formula & symmetry & method & result \\
\hline
Mn3OF5 & P-1, #2 & r²SCAN+U & magnetic moment per atom 0.44 μ_B/atom \\
spinel NiFe2S4 & - & r²SCAN & average volume per atom 14.9 Å^3/atom \\
Ni14RuGa & Amm2 & r²SCAN & avg. Bader charge (Ni) -0.01 e; avg. Bader charge (Ru) -0.24 e; avg. Bader charge (Ga) 0.44 e \\
Na3HgF7 & Cm & HSE06 & computed direct band gap 1.16 eV \\
Ti3Nb3Ge4 (titanium niobium germanide) & Amm2, #38 & r²SCAN & bulk modulus 165 GPa \\
BaMg5Ga3 intermetallic & Cmcm, #63 & r²SCAN & unscreened Drude ħω_p 3.34 eV; minimum Drude plasma frequency over polarization directions 2.69 eV; lowest bulk plasmon energy 11.02 eV; quasi-static Q_LSPR (−ε_1/ε_2) at 633 nm 0.30; solar absorptance at zero transmittance 36 %; VLT (10 nm film) 21 % \\
LaNiCuGa2 & P4/nmm & r²SCAN & principal EFG component V_zz at the La site 1.29 ×10²¹ V/m²; asymmetry parameter of the electric field gradient at La 0.00; abs(C_Q) for La 6.41 MHz; highest nuclear quadrupole resonance frequency of lanthanum 1.37 MHz; principal EFG component V_zz at the Ni site 1.26 ×10²¹ V/m²; asymmetry parameter of the electric field gradient at Ni 0.00 \\
ScNiCuGa & F-43m & r²SCAN & unscreened Drude ħω_p 4.71 eV; lowest bulk plasmon energy 14.76 eV; quasi-static Q_LSPR (−ε_1/ε_2) at 633 nm 0.25; solar absorptance at zero transmittance 42 %; VLT (10 nm film) 36 %; average interband contribution to Im(ε) in the 800–2500 nm range 33 \\
Cr3CoIr4 intermetallic & I4/mmm, #139 & r²SCAN & computed bandgap energy 0.00 eV \\
SmRh2Ge2 (samarium rhodium germanide) & I4/mmm, #139 & r²SCAN & Bader volume averaged over Sm sites 18.3 Å³; Bader volume averaged over Rh sites 18.5 Å³; Bader volume averaged over Ge sites 16.7 Å³ \\
TlPb8O4Br9 & P4/n, #85 & r²SCAN+rVV10 & n-type DOS effective mass 1.7 m0; N_C (300 K) 5.6e+19 per cm³; energy separation to the next conduction band 0.00 eV; effective mass of holes 3.6 m0; hole density-of-states effective mass 3.8 m0; effective DOS N_v (T = 300 K) 1.9e+20 per cm³ \\
C14H8Br6 & P-1, #2 & r²SCAN+rVV10 & avg. Bader charge (C) -0.01 e; avg. Bader charge (H) 0.10 e; avg. Bader charge (Br) -0.11 e \\
NaBa4Al2B8O18Cl3 & P42nm, #102 & r²SCAN shifted to the HSE06 gap & ordinary refractive index at 589 nm 1.67; c-axis refractive index at 589 nm 1.69 \\
Ba3ZrNb5O12 (barium zirconium niobium oxide) & P4/nmm, #129 & r²SCAN & principal EFG component V_zz at the Zr site -5.34 ×10²¹ V/m²; asymmetry parameter of the electric field gradient at Zr 0.00; abs(C_Q) for Zr 22.7 MHz; highest nuclear quadrupole resonance frequency of zirconium 6.82 MHz \\
LiAmSiO4 & P21/c, #14 & r²SCAN & ΔH_f -3.01 eV/atom \\
C10H14CoN8O2 & P-1 & r²SCAN+rVV10 & principal EFG component V_zz at the Co site -12.3 ×10²¹ V/m²; asymmetry parameter of the electric field gradient at Co 0.60; abs(C_Q) for Co 125 MHz; highest nuclear quadrupole resonance frequency of cobalt 25.8 MHz; principal EFG component V_zz at the O site -11.4 ×10²¹ V/m²; asymmetry parameter of the electric field gradient at O 0.74 \\